Computed values

With r2SCAN, we obtain for La2BiTe (Cmme) (+1.5% biaxial strain in the (001) plane, other dimensions held) a density of states within about 0.4 eV of the Fermi energy of 0.549 states/eV per atom, an energy relative to the unstrained structure of 6.149 meV/atom and a mean in-plane normal stress in the tension-positive convention of 1.763 GPa. With PBEsol, we obtain for MgLaZn₂In (F222) (I-4m2-ordered) a density of states within about 0.4 eV of the Fermi energy of 0.589 states/eV per atom. Calculations on W₃VS₇Te (P3m1) (in the ferromagnetic phase) with LDA yield a density of states within about 0.4 eV of the Fermi energy of 0.221 states/eV per atom, a spin polarization around the Fermi energy of -15.61 % and a maximum site-projected spin moment of 0.541 Bohr magnetons. Calculations on La₃Pd₄Ag₄ (Immm) (lattice fixed to that of La₃Pd₄Zn₄) with optB88-vdW yield a density of states within about 0.4 eV of the Fermi energy of 0.471 states/eV per atom. Calculations on TiRuSi (Pnma) (+1% strain applied along the [010] axis) with r2SCAN (remark: doubtful: the average over energy may be far from the value at the Fermi level itself, and can even change the other way) yield a density of states within about 0.4 eV of the Fermi energy of 0.429 states/eV per atom. Calculations on AgSnBi (P4/nmm) with r2SCAN yield a density of states within about 0.4 eV of the Fermi energy of 0.495 states/eV per atom. With r2SCAN, we obtain for Nb₄O₅ (P4₂/nmc) a density of states within about 0.4 eV of the Fermi energy of 0.295 states/eV per atom. With r2SCAN, we obtain for Hf₆PtSn (P-3) (+4.5% biaxial strain parallel to (0001)) a density of states within about 0.4 eV of the Fermi energy of 0.802 states/eV per atom and a mean in-plane normal stress in the tension-positive convention of 8.341 GPa. Calculations on Ni₅Al₆ (Immm) with LDA yield a density of states within about 0.4 eV of the Fermi energy of 0.403 states/eV per atom. With PBEsol, we obtain for Co₄CN (Fdd2) a density of states within about 0.4 eV of the Fermi energy of 0.922 states/eV per atom. Calculations on ScTiCu4In2 (P4/mmm) (P4/mmm order with 33% unlike pairs) with optPBE-vdW yield a density of states within about 0.4 eV of the Fermi energy of 0.663 states/eV per atom. With optB86b-vdW, we obtain for Nb3Ru5Co4 (Pmmm) a density of states within about 0.4 eV of the Fermi energy of 1.097 states/eV per atom.